Simulation summary

MgBeSe2 (No. 122) by r2SCAN+rVV10 => crystal density 3.76 g/cm3, formation energy ΔE_cp relative to the most competing phases 53 meV/atom, cohesive energy E_c 3.93 eV per atom
CdBe2Te3 (Cc) by r2SCAN+rVV10 => crystal density 5.48 g/cm3, formation energy ΔE_cp relative to the most competing phases 30 meV/atom, cohesive energy E_c 3.22 eV per atom
K2CdSn (Cmcm) by r²SCAN => crystal density 3.39 g/cm3, formation energy ΔE_cp relative to the most competing phases -51 meV/atom, cohesive energy E_c 1.80 eV per atom
Co16Pt13 (No. 217) by r²SCAN => crystal density 15.13 g/cm3, formation energy ΔE_cp relative to the most competing phases 81 meV/atom, cohesive energy E_c 5.21 eV per atom, Fermi-level density of states 0.80 per eV per atom
Sn2As5 (No. 2) by r²SCAN => crystal density 5.85 g/cm3, formation energy ΔE_cp relative to the most competing phases 48 meV/atom, cohesive energy E_c 2.98 eV per atom, Fermi-level density of states 0.26 per eV per atom
TiTa10Nb3C7 (No. 143) by r²SCAN => crystal density 12.71 g/cm3, formation energy ΔE_cp relative to the most competing phases 5 meV/atom, cohesive energy E_c 8.15 eV per atom, Fermi-level density of states 0.16 per eV per atom
RaPb (No. 63) by r²SCAN => crystal density 7.97 g/cm3, formation energy ΔE_cp relative to the most competing phases -51 meV/atom, cohesive energy E_c 2.81 eV per atom, Fermi-level density of states 0.29 per eV per atom
LiLa2O2(AsO4) (C2) by r²SCAN => crystal density 5.41 g/cm3, formation energy ΔE_cp relative to the most competing phases 41 meV/atom, cohesive energy E_c 5.75 eV per atom
Zr3Te2I6 (No. 164) by r2SCAN+rVV10 => crystal density 5.63 g/cm3, formation energy ΔE_cp relative to the most competing phases 32 meV/atom, cohesive energy E_c 3.94 eV per atom, Fermi-level density of states 0.47 per eV per atom
fluorite-type copper dialuminide (No. 225) by r2SCAN+rVV10 => crystal density 4.16 g/cm3, formation energy ΔE_cp relative to the most competing phases -43 meV/atom, cohesive energy E_c 4.07 eV per atom, Fermi-level density of states 0.27 per eV per atom; vs experimental value: CuAl2 (θ, I4/mcm): density 4.36 g/cm³
Y5Bi3O12 (No. 229) by r²SCAN => crystal density 6.65 g/cm3, formation energy ΔE_cp relative to the most competing phases 67 meV/atom, cohesive energy E_c 5.93 eV per atom
Sc3BeB5 (No. 189) by r²SCAN => crystal density 3.44 g/cm3, formation energy ΔE_cp relative to the most competing phases 59 meV/atom, cohesive energy E_c 5.91 eV per atom, Fermi-level density of states 0.29 per eV per atom
PbPoO3 (No. 9) by r2SCAN+rVV10 => crystal density 9.54 g/cm3, cohesive energy E_c 3.99 eV per atom
cubic perovskite SrNbO3 by r²SCAN => crystal density 5.76 g/cm3, formation energy ΔE_cp relative to the most competing phases 4 meV/atom, cohesive energy E_c 6.44 eV per atom, Fermi-level density of states 0.24 per eV per atom
3C-SiC (F-43m) by r²SCAN => crystal density 3.22 g/cm3, formation energy ΔE_cp relative to the most competing phases -294 meV/atom, cohesive energy E_c 6.44 eV per atom; vs experimental value: density 3.2 g/cm³ (3C, 300 K), cohesive energy 300 kcal/mol (β)
Ca2Pd6P (No. 225) by GGA-PBEsol => crystal density 8.18 g/cm3, Fermi-level density of states 0.67 per eV per atom